Simulation summary

gaseous SnH2F2⁺, doublet, cation of: difluorodihydridotin by ωB97X-D3(BJ) -> shortest distance from the central tin atom to a ligand hydrogen atom 1.669 angstrom, largest Sn–H separation between centre and ligand 2.273 angstrom, center-to-ligand Sn-F separation 1.855 angstrom, fluorine–tin–fluorine angle 108 degrees, narrowest F–Sn–H angle 88 degrees, ∠(F–Sn–H)_max 125 degrees
gaseous SnH3I⁻, doublet, anion of: trihydridoiodotin by ωB97X-D3(BJ) -> shortest distance from the central tin atom to a ligand hydrogen atom 1.738 angstrom, largest Sn–H separation between centre and ligand 1.793 angstrom, interatomic distance d(Sn-I) 3.076 angstrom, minimum H-Sn-H angle 100 degrees, largest angle subtended at Sn by two H atoms 102 degrees, narrowest H–Sn–I angle 97 degrees
gaseous SnH3(OSiMe3)⁻, doublet, anion of: trihydrido(trimethylsiloxo)tin by ωB97X-D3(BJ) -> shortest distance from the central tin atom to a ligand hydrogen atom 1.751 angstrom, largest Sn–H separation between centre and ligand 1.850 angstrom, interatomic distance d(Sn-O) 2.193 angstrom, minimum H-Sn-H angle 97 degrees, largest angle subtended at Sn by two H atoms 104 degrees, narrowest H–Sn–O angle 92 degrees
gaseous SnH2(OH2)⁺, doublet, in loosely held pieces, cation of: aquadihydridotin by ωB97X-D3(BJ) -> shortest tin–hydrogen distance 2.536 angstrom, interatomic distance d(Sn-O) 2.294 angstrom
gaseous SnH3(vinyl)⁺, doublet, rearranged, cation of: trihydrido(vinyl)tin by ωB97X-D3(BJ) -> shortest tin–hydrogen distance 1.697 angstrom, shortest tin–carbon distance 2.479 angstrom
gaseous SnH3(OtBu) by PBE0-D3(BJ) -> shortest Sn–H bond distance between the central atom and a ligand 1.702 angstrom, longest Sn–H distance from central atom to ligand 1.712 angstrom, Sn-O bond distance, center to ligand 1.969 angstrom, q_IAO of the central Sn 0.93 e, central-atom Sn charge from Bader charge analysis 1.68 e
gaseous SnH3(OH)⁻, doublet, anion of: trihydrido(hydroxo)tin by ωB97X-D3(BJ) (remark: the ion is at best metastable) -> shortest distance from the central tin atom to a ligand hydrogen atom 1.746 angstrom, largest Sn–H separation between centre and ligand 1.850 angstrom, interatomic distance d(Sn-O) 2.146 angstrom, minimum H-Sn-H angle 96 degrees, largest angle subtended at Sn by two H atoms 102 degrees, narrowest H–Sn–O angle 93 degrees